First-principles data

compound & symmetry & experiment & method & enthalpy of formation [eV per atom] \\
\hline
Y2InSe & Cmcm, no. 63 & - & r²SCAN & -1.33 \\
rock-salt lithium chloride & - & formation enthalpy -408.8 kJ/mol (cubic, 298 K) & r²SCAN & -2.07 \\
MgHf3N4 & C2/m, no. 12 & - & r²SCAN & -1.79 \\
BaSrZn & P4/nmm, no. 129 & - & r2SCAN+rVV10 & -0.13 \\
Sr3P14 & P21/c, no. 14 & - & r²SCAN & -0.57 \\
Gd2PdP2 & P63/mmc, no. 194 & - & r²SCAN & -1.52 \\
Sr2CaReO6 & P21/c & - & r²SCAN & -2.76 \\
Mg2RuSn & F-43m, no. 216 & - & r²SCAN & -0.05 \\
Sc6Co2Ru & Immm, no. 71 & - & r²SCAN & -0.25 \\
SrPbO2 & P21/c, no. 14 & - & r²SCAN & -2.09 \\
CaBi2 & Cmcm, no. 63 & - & r²SCAN & -0.62 \\
ordered Sn0.5Ge0.5O2 & Cmmm, no. 65 & - & HSE06 & -1.64 \\
MgHg3Te4 & P-43m & - & r²SCAN & -0.40 \\
YCu4Zn & P-6m2, no. 187 & - & r²SCAN & -0.22 \\
MgPt3O6 & Cmmm, no. 65 & - & r²SCAN & -1.13 \\
Li2PdIn & F-43m & - & r2SCAN+rVV10 & -0.50 \\